According to r²SCAN on HSE06 geometries, a Ta-on-Si substitution (TaSi) in zincblende Si₀.₅Ge₀.₅ [F-43m] (an ordered alloy, charge 0, spin 1/2, about D2d symmetry, nucleus: Ge with 4 Si at 2.39 to 2.40 Å, 6.07 Å from the atom with the most spin, mean of 8 alike) (remark: the isotropic part lacks core polarization) has a ⁷³Ge isotropic HF parameter a of -0.38 MHz and a ⁷³Ge axial hyperfine parameter b (defined by A∥ = a + 2b) of -0.10 MHz.